Formula, System, Theory, Remark, Result
α-cristobalite SiO₂(101) with single silanols (one OH per surface Si) at 4.9 per nm², "reaction O-Hf(NEtMe)3* + H2 → O-HfH(NEtMe)2* + HNEtMe (co-reactant's ligand exchange; following O-H* + Hf(NEtMe)4 → O-Hf(NEtMe)3* + HNEtMe; the grafted Hf is bonded to one O and one OH of the surface), 1.63 nm² simulation cell", r2SCAN+rVV10, -, net charge of the reacting Hf atom from Bader analysis of the transition state 2.48 e; net charge of the reacting N atom from Bader analysis of the transition state -1.18 e
bare monoclinic HfO2(001), "etch step SF6(g) → 2 F (each on 2 Hf) + SF4 (on 1 O) (SF6 breaking its S-F bond), 1.06 nm² cell", r2SCAN+rVV10, "the surface is metastable, as it has a lower form", Bader charge of the reacting Hf atom in the activated complex 2.74 e; Bader charge of the reacting O atom in the activated complex -1.02 e; Bader charge of the reacting S atom in the activated complex 3.52 e; Bader charge of the reacting F atom in the activated complex -0.72 e